Calculations on (cyclopentadienyl)tris(dimethylamido)hafnium adsorbed on a full inhibitor layer of ethanethiol (bound by EtSH + OH* → C2H5S* + H2O; 3.3 per nm²) on a-HfO2 (6.7 OH/nm²) (1.19 nm² supercell) with ωB97M-V//r2SCAN+rVV10 (remark: not checked against measurements; one patch of a glass that a learned potential made) yield a molecular adsorption energy (negative if bound) of -1.04 eV.
Calculations on FC6H4NH2 adsorbed on pristine W(110) (1.13 nm² supercell) with r2SCAN+rVV10 yield a molecular adsorption energy (negative if bound) of -3.54 eV.